Formula	Space group	System	Functional	Remark	Result
hafnium niobium titanium silicide (HfNbTi2Si4)	No. 47	at a pressure of 2 GPa	DFT-r2SCAN	-	longest distance from Nb to its first shell of neighbours 2.985 Å; change in volume -1.509 %
Nb2O5	Pmmn	+1% uniaxial strain along [001]	DFT-PBEsol	doubtful	longest distance from Nb to its first shell of neighbours 2.213 Å
tantalum niobium phosphide (TaNbP2)	No. 7	under biaxial strain of -1.5% in the (001) plane	DFT-PBEsol	-	longest distance from Nb to its first shell of neighbours 2.507 Å; strain normal to the (001) plane 1.432 %
NbMo	Cmmm	-2% biaxial strain in the (001) plane	DFT (LDA)	-	longest distance from Nb to its first shell of neighbours 2.759 Å; strain normal to the (001) plane 2.084 %
Ta2NbWO8	C2/m	+2.4% biaxial strain in the (001) plane	DFT-PBE	-	longest distance from Nb to its first shell of neighbours 2.117 Å; strain normal to the (001) plane -2.982 %
Ta-Nb-Ru compound Ta3NbRu4	No. 47	at a pressure of 6 GPa	DFT-r2SCAN	-	longest distance from Nb to its first shell of neighbours 3.372 Å; change in volume -2.225 %
calcium tantalum niobium oxide (CaTaNb2O6)	No. 38	under biaxial strain of -1.5% in the (100) plane	DFT-PBEsol	-	longest distance from Nb to its first shell of neighbours 2.156 Å; strain normal to the (100) plane 0.858 %
Nb2AsP	No. 8	uniaxial [100] strain of -3%	DFT-r2SCAN	-	longest distance from Nb to its first shell of neighbours 2.633 Å; mean transverse strain 0.786 %
niobium(IV) oxide (NbO2)	No. 12	-	DFT-r2SCAN	-	longest distance from Nb to its first shell of neighbours 2.533 Å
tantalum niobium tungsten oxide (TaNbW2O8)	No. 6	uniaxial [001] strain of +3%	DFT-r2SCAN	-	longest distance from Nb to its first shell of neighbours 2.080 Å; mean transverse strain -1.232 %
Nb2TiCN2	No. 44	uniaxial [001] strain of +2.25%	DFT-PBEsol	-	longest distance from Nb to its first shell of neighbours 2.242 Å; mean transverse strain -0.609 %
tantalum niobium oxide (TaNbO5)	No. 31	uniaxial [010] strain of +0.5%	DFT (LDA)	-	longest distance from Nb to its first shell of neighbours 2.193 Å; mean transverse strain -0.096 %
YNbO4	Cmmm	at 3 GPa	DFT-r2SCAN	-	longest distance from Nb to its first shell of neighbours 2.046 Å; change in volume -1.608 %
niobium vanadium oxide (NbVO4)	No. 65	uniaxial [001] strain of +0.75%	DFT-r2SCAN	-	longest distance from Nb to its first shell of neighbours 2.006 Å; mean transverse strain 0.457 %